Computed values

DFT-r2SCAN run on amorphous InGaZnO4 of low density (5.53 g/cm³), O atom (bonded to 1 In, 1 Ga and 1 Zn; 2.28 Å from the defect) at interstitial H (charge -1; as a hydroxyl; nearest metals Zn at 2.4 Å, Zn at 2.4 Å, Ga at 2.5 Å, In at 2.9 Å and Ga at 2.9 Å) (remark: not checked against measurements; a learned potential made the glass; metals trap two of the electrons, and in HSE06 such forms are almost never as stable as charge +1; includes a lasting rearrangement of the glass; without the cell's charged background, about 0.2 eV higher per unit of positive charge; with the core hole its sign may differ) finished: O 1s BE shift (initial state only) vs. mean O BE of the defect-free film = -0.05 eV, initial-state chemical shift of the O 1s XPS binding energy from the same atom's defect-free value = 0.21 eV